First-principles data

Within RPBE//rev-vdW-DF2, the reaction of Mo(C6H6)2 gas with 24 H2O gas to form solid molybdenum, 12 CO2(g) and 30 H2(g) (remark: this method missed its lab check, putting depositions too far uphill) is found to have an electronic reaction energy of 8.38 eV, a reaction free energy with each gas at 1 bar (200 °C) of -5.46 eV, a reaction free energy with each gas at 1 bar (300 °C) of -7.26 eV and a reaction free energy with each gas at 1 bar (400 °C) of -9.15 eV.
the reaction RuH2(PF3)4(g) + 4 N2O(g) → Ru(s) + 4 POF3(g) + H2(g) + 4 N2(g) was studied in RPBE//rev-vdW-DF2 (remark: this method missed its lab check, putting depositions too far uphill), where its electronic reaction energy equals -10.20 eV, its reaction free energy with each gas at 1 bar (200 °C) equals -13.03 eV, its reaction free energy with each gas at 1 bar (300 °C) equals -13.56 eV and its reaction free energy with each gas at 1 bar (400 °C) equals -14.09 eV.
Within optB88-vdW//rev-vdW-DF2, the reaction 1/2 [RhCl(CO)2]2(g) + 1/6 (CH3)2NNH2(g) → Rh(s) + 1/3 HCN(g) + 2 CO(g) + HCl(g) (remark: this method missed its lab check, putting depositions too far uphill) is found to have an electronic reaction energy of 2.10 eV, a reaction free energy with each gas at 1 bar (200 °C) of 0.06 eV, a reaction free energy with each gas at 1 bar (300 °C) of -0.31 eV and a reaction free energy with each gas at 1 bar (400 °C) of -0.68 eV.